First-principles data

| Compound | Symmetry | Method | Average volume per atom [Å³/atom] |
|---|---|---|---|
| TiCuPtAl | #99 | PBEsol | 14 |
| Ge3Sn | #225 | GFN1-xTB (tight binding) | 18 |